Simulation summary

At the DFT-r2SCAN level, Ti3C2O (space group C2/m) shows a DOS within ~0.4 eV of EF of 0.329 states/eV per atom.
At the DFT (LDA) level, the point defect P(Te) (site 4 of 4) in Hf4PtSe6Te4 (space group P3m1) (25% P-doped) shows a DOS within ~0.4 eV of EF of 0.307 states/eV per atom.
According to DFT-PBEsol, the point defect Ga(Sc) (q = 0) in Y2ScGa6 (space group P-31m) (simulation box of 54 atoms) has a DOS within ~0.4 eV of EF of 0.447 states/eV per atom.
At the DFT-r2SCAN level, MoRh2Zn (space group P4/mmm) shows a DOS within ~0.4 eV of EF of 0.568 states/eV per atom.
At the MS-PBEl level, the point defect Vac(B) (q = 0) (site 1 of 3) in NbW2MoB4 (space group Amm2) (simulation box of 24 atoms) (remark: doubtful: the average over energy may be far from the value at the Fermi level itself, and can even change the other way) shows a DOS within ~0.4 eV of EF of 0.384 states/eV per atom.
At the DFT-r2SCAN level, Al substituting for Zn in Pd7Au3Zn2 (space group Fmmm) (1 in 6) shows a DOS within ~0.4 eV of EF of 0.624 states/eV per atom.
According to DFT-PBEsol, Mn substituting for Co in Ir2Co (space group C2/m) (16.7% Mn) has a DOS within ~0.4 eV of EF of 1.227 states/eV per atom, a DOS spin polarization near EF of 2.65 %, a total magnetization of the cell of 8.716 Bohr magnetons and a maximum local spin moment of 2.067 Bohr magnetons.
According to DFT-PBEsol, the point defect Va(Al) (q = 0) in V6MoAl (space group Pm-3) (simulation box of 32 atoms) has a DOS within ~0.4 eV of EF of 1.224 states/eV per atom.
At the DFT-HSE06 level, Ca8Mg2In (space group Imm2) shows a DOS within ~0.4 eV of EF of 0.673 states/eV per atom.
At the DFT-PBEsol level, the point defect Vac(Si) (q = 0) in SrIr2Si2 (space group I4/mmm) (simulation box of 45 atoms) shows a DOS within ~0.4 eV of EF of 0.343 states/eV per atom.
At the DFT-r2SCAN level, RuPd5Pt3 (space group Imm2) (remark: doubtful) shows a DOS within ~0.4 eV of EF of 1.556 states/eV per atom, a maximum local spin moment of 0.001 Bohr magnetons, a RuPt8–RuPd8 mixing energy (I4/mmm endmembers as reference) of 11.88 meV per atom and a DOS spin polarization near EF of -9.61 %.
At the revTPSS level, BaSrMgPd (space group R3m) shows a DOS within ~0.4 eV of EF of 0.784 states/eV per atom.
According to DFT-PBEsol, the point defect Mg(Zn) in WZn6 (space group Fm-3m) (1-in-24 replacement) has a DOS within ~0.4 eV of EF of 0.561 states/eV per atom.
According to HSE12s, the point defect Nb(Ti) in L21 TiCu2Al (1-in-8 replacement) has a DOS within ~0.4 eV of EF of 0.354 states/eV per atom.
According to DFT-r2SCAN, the point defect In(Sn) (6-fold site) in LaRh6Sn4 (space group P-6m2) (12.5% In-doped) has a DOS within ~0.4 eV of EF of 0.485 states/eV per atom.
According to HSE03, the point defect Cu(Nb) in δ′-niobium nitride (1-in-18 replacement) has a DOS within ~0.4 eV of EF of 0.192 states/eV per atom.